Sn2OF2 (C2/m) | r²SCAN+rVV10 (remark: doubtful: the k-points may have missed a band edge, or a crossing of bands) | orientationally averaged effective hole mass (harmonic average): 0.772 m_e
In₂GaSb₂P (No. 44) | r²SCAN (remark: doubtful: the gap is so narrow that the bands may be crossed or inverted) | calculated minimum direct band gap: 0.068 eV